Task: estimate the r2SCAN+U result for Mn$_{4}$NCl$_{5}$ (P31m, No. 157).
Answer: maximum local moment m$_{max}$ 3.97 μ_B, spontaneous magnetization 0.00 T and lowest energy among non-FM spin configurations, referenced to FM -96 meV per magnetic atom

Q: What does r²SCAN give for Sc$_{4}$PtGa$_{12}$ (Im-3m, No. 229)?
A: The magnetic moment per atom is 0.00 μB/atom.

Q: What does r2SCAN+U fit to orders give for NiFeOF3 (P-421m) (transition: Néel)?
A: The Weiss temperature θ from a fit to spin-configuration energies is -224 K.

Task: estimate the r²SCAN result for kappa-phase Hf$_{9}$Re$_{4}$Co.
Answer: magnetic moment per atom 0.00 μB/atom

Q: What does r²SCAN give for Ba$_{3}$Tl$_{2}$P$_{4}$ (C2/c, No. 15)?
A: The calculated direct band gap is 0.97 eV.

Task: estimate the r2SCAN+U result for Co$_{2}$Al$_{3}$F$_{15}$ (P2/m, No. 10).
Answer: ΔE$_{f}$ -3.15 eV per atom

Q: What does r²SCAN give for Y$_{2}$InAs (I4$_{1}$/amd, No. 141)?
A: The density is 5.57 g cm⁻³, the signed distance to the hull of all other phases (positive above) is 257 meV per atom, the cohesive energy E$_{c}$ is 4.34 eV per atom and the density of states at the Fermi level is 0.68 per eV per atom.

Q: What does r2SCAN+U+rVV10 give for PbFeU$_{6}$O$_{16}$ (Immm, No. 71)?
A: The cell volume per atom is 13.0 Å³/atom.